Calculations on Gd3Te2F4 [I4/mmm] with r2SCAN meta-GGA yield a volume of 19.6 Å3/atom. Calculations on V3Al [Cmcm] with HSE06 hybrid DFT yield a Debye temperature (elastic) of 537.5 K. Calculations on Zr2Cr2CN3 [Imm2] (spins alternating (001) planes) with r2SCAN meta-GGA yield a net spin moment of 0.00 μB/atom. With DFT-LDA, we obtain for C14H20CuF12N2O2 [P2/c] (at 1.5 GPa) a largest atomic spin magnetic moment of 0.498 μB. Calculations on Ru7GeSi6 [P4/mmm] with vdW-DF2 (remark: doubtful: it includes the strain energy of another functional's geometry) yield an E_form of -0.10 eV atom⁻¹. With r2SCAN meta-GGA, we obtain for Al5N3PAs [Imm2] (+1% biaxial strain in the (010) plane) a unit-cell edge length a of 3.506 Å, a unit-cell edge length b of 3.447 Å, a c of 23.57 Å, a crystallographic density Dx of 3.298 g cm⁻³, a mean nearest-neighbor separation of 2.072 Å and a shortest As–X distance (X in the first shell) of 2.351 Å. With TM, we obtain for BaCuCrAs2 [I-4m2] (UUD spin structure) a net spin moment of 0.16 μB/atom. With revM11, we obtain for Ag2AlGaO4 [P2/m] (same cell size and shape as Ag2ScAlO4) a calculated Eg of 8.17 eV. With r2SCAN meta-GGA, we obtain for Sr3Sn2GeF18 [R32] a volume of 16.2 Å3/atom. Calculations on CoVRhSe4 [Cm] with DFT (PBEsol) yield a density of electronic states g(E) within roughly 0.2 eV on either side of the Fermi level of 0.665 states/eV per atom, a spin polarization near EF of -1.84 % and a largest atomic spin magnetic moment of 0.529 μB. Calculations on CaCu2Al [R-3m] with DFT (PBEsol) yield a volume of 18.8 Å3/atom. Calculations on Rh7Cd [Fm-3m] with r²SCAN+SOC yield a volume of 14.3 Å3/atom. Calculations on CN [F-43m] with PET-OMAD-S (machine-learned potential) yield a volume of 5.4 Å3/atom. With SevenNet-l3i5 (machine-learned potential), we obtain for LaScCu2O4 [P-3m1] a bulk modulus B of 105 GPa. Calculations on In3AlP2Sb2 [Amm2] (-2% strain applied along the [100] axis) with r2SCAN meta-GGA yield an E_strained − E_unstrained of 3.070 meV/atom and a σ_uniaxial (tensile > 0) of -1.714 GPa. Calculations on TlI-type tin monosulfide (biaxially strained by -2% in the (010) plane) with MACE-MPA-0 (machine-learned potential) yield an E_strained − E_unstrained of 5.785 meV/atom and a mean in-plane stress σ∥ (positive = tensile) of -1.799 GPa.